| Compound | Space group | System | Theory | Electron effective mass [m_e] |
|---|---|---|---|---|
| In2Cu3ScO6 | C2/m, No. 12 | [010] axis strained uniaxially by +0.5% | DFT-PBEsol | 0.54 |